When a substitutional Cl impurity at the C site (next to 4 Hf, 1 Nb and 1 Ta) in tetragonal Hf2TaNbC4 in I4/mmm, tetragonal (1/16 substitution) is calculated with rev-vdW-DF2, the density of states within about 0.4 eV of the Fermi level is 0.283 states/eV per atom. We ran HISS on a neutral missing O atom (site 6 of 8) in orthorhombic HfNbTi2O8 in Pmm2, orthorhombic (24-atom host supercell) and found that its density of states within about 0.4 eV of the Fermi level is 0.206 states/eV per atom. When cubic Nb3In in Pm-3n, cubic is calculated with WC, the density of states within about 0.4 eV of the Fermi level is 1.332 states/eV per atom. We ran vdW-DF-cx on a substitutional Pd impurity at the Au site (next to 5 Au, 1 Cu and 5 In) in rhombohedral Au6CuIn3 in R-3, rhombohedral (1/24 substitution) and found that its density of states within about 0.4 eV of the Fermi level is 0.311 states/eV per atom.